DFT results

Si(111):H (one H per top Si atom) after exchange of 7.8 H per nm² for Cl, one impact of a neutral 50 eV Ar atom, along the normal, straight-in line passing 1.72 Å from Cl (z = +2.1 Å) and 1.72 Å from Si (z = 0), z from the top, slab at 0 K, depth convention positive below the host's highest atom | r2SCAN molecular dynamics (remark: one trajectory, not a mean) | kinetic energy of the slab (at 27.2 fs): 4.95 eV | kinetic energy of the slab (at 31.9 fs): 5.85 eV | kinetic energy of the slab (at 61.5 fs): 9.67 eV | kinetic energy of the slab (at 161.5 fs): 13.63 eV | kinetic energy of the slab (at 368.5 fs): 10.74 eV | kinetic energy of the slab (at 614.5 fs): 7.39 eV
initially bare TiN(100), after 5.6 exchanges per nm² of N for O, one impact of a neutral 25 eV Ar atom, θ = 0°, aim point 0.1 Å from the topmost Ti, impact parameter 0.10 Å to an Ti 0.2 Å below the top and 1.94 Å to an N at the top, T = 0 K, depth positive below the host's top atom, negative above | r2SCAN molecular dynamics (remark: one trajectory, not a mean) | kinetic energy of the slab (at 44.9 fs): 8.44 eV | kinetic energy of the slab (at 63.5 fs): 8.12 eV | kinetic energy of the slab (at 81.6 fs): 8.25 eV | kinetic energy of the slab (at 98.6 fs): 12.55 eV | kinetic energy of the slab (at 114.1 fs): 10.22 eV | kinetic energy of the slab (at 130.9 fs): 8.84 eV